Calculated properties

With DFT-HSE06, we obtain for Al₇Ni₃CoRh₃ (P1, triclinic) a near-Fermi-level density of states (DOS, window half-width ≈ 0.4 eV) of 0.350 states/eV per atom.
With DFT-PBEsol, we obtain for Ga replacing In (GaIn) (8-fold site) in In₃Zn₈Ca₃ (C2/m, monoclinic) (1 in every 6 substituted) a near-Fermi-level density of states (DOS, window half-width ≈ 0.4 eV) of 0.380 states/eV per atom.
Calculations on Sn replacing Bi (SnBi) in BiGaNi₅ (P4/mmm, tetragonal) (1 in every 4 substituted) with DFT-PBEsol yield a near-Fermi-level density of states (DOS, window half-width ≈ 0.4 eV) of 0.795 states/eV per atom.
Calculations on a neutral Hf-on-Sc antisite in Ba3Sc2HfO9 (P-3m1) (30-atom cell) with SCAN yield a near-Fermi-level density of states (DOS, window half-width ≈ 0.4 eV) of 0.710 states/eV per atom.
Calculations on Co replacing Cu (CoCu) in Cu₂Pd₃W (P4/mmm, tetragonal) (1 in every 8 substituted) with DFT-HSE06 yield a near-Fermi-level density of states (DOS, window half-width ≈ 0.4 eV) of 0.383 states/eV per atom, a spin polarisation near the Fermi level of -0.82 %, a cell spin magnetic moment of 3.029 μ_B and a largest atomic spin magnetic moment of 2.625 μ_B.
Calculations on As replacing Si (AsSi) (next to 8 Mo and 2 P) in Mo₁₀Si₅P (I422, tetragonal) (1 in every 15 substituted) with DFT-HSE06 yield a near-Fermi-level density of states (DOS, window half-width ≈ 0.4 eV) of 0.554 states/eV per atom.
Calculations on a neutral V interstitial in Ti5VAlC3 (R3m) (40-atom cell) with DFT-PBEsol (remark: doubtful: the cells may differ in a second way, such as a distortion that only some of them made, so their differences needn't come from the stated change) yield a near-Fermi-level density of states (DOS, window half-width ≈ 0.4 eV) of 0.617 states/eV per atom, a spin polarisation near the Fermi level of -1.02 % and a cell spin magnetic moment of 1.564 μ_B.
With DFT-r2SCAN, we obtain for a neutral Al self-interstitial (Alᵢ) in AlNi₃Y₂Si₄ (P4̄m2, tetragonal) (supercell size: 30 atoms) a near-Fermi-level density of states (DOS, window half-width ≈ 0.4 eV) of 0.278 states/eV per atom.
With rVV10, we obtain for a neutral Pt vacancy in ZrTa2Pt2Se10 (P-3m1) (45-atom cell) a near-Fermi-level density of states (DOS, window half-width ≈ 0.4 eV) of 0.408 states/eV per atom.
Calculations on ordered Sn₀.₂₅Ge₀.₆₈₇₅Si₀.₀₆₂₅ (P3m1, trigonal) with DFT-HSE06 yield a near-Fermi-level density of states (DOS, window half-width ≈ 0.4 eV) of 0.079 states/eV per atom.
With WC, we obtain for In₃Pd₂ (P3̄m1, trigonal) a near-Fermi-level density of states (DOS, window half-width ≈ 0.4 eV) of 0.285 states/eV per atom.
Calculations on Ta replacing Nb (TaNb) in Nb₂Sr₃O₇ (I4/mmm, tetragonal) (1 in every 4 substituted) with optB86b-vdW yield a near-Fermi-level density of states (DOS, window half-width ≈ 0.4 eV) of 0.235 states/eV per atom.
Calculations on SnIn₃Ag₁₀Sb₂ (Pm, monoclinic) with DFT-HSE06 yield a near-Fermi-level density of states (DOS, window half-width ≈ 0.4 eV) of 0.266 states/eV per atom.
With BEEF-vdW, we obtain for Ir₅Sr₂Ge₄ (Fmmm, orthorhombic) a near-Fermi-level density of states (DOS, window half-width ≈ 0.4 eV) of 0.358 states/eV per atom.
Calculations on Ag replacing Ti (AgTi) (site 2 of 3) in Al₂TaTi₃C₂ (P3m1, trigonal) (1 in every 12 substituted) with SOGGA yield a near-Fermi-level density of states (DOS, window half-width ≈ 0.4 eV) of 0.500 states/eV per atom.
With r²SCAN+SOC, we obtain for hcp Ag (P63/mmc) a near-Fermi-level density of states (DOS, window half-width ≈ 0.4 eV) of 0.273 states/eV per atom.